Computed values

Co at the fcc Rh Σ7 (321)[1̄11] symmetric tilt GB, replacing rhodium 2.4 Å from the grain-boundary plane, one solute atom for every 0.81 nm² by r2SCAN (remark: this method missed its lab check) => segregation energy from a substitutional site in bulk Rh (negative if bound) -0.03 eV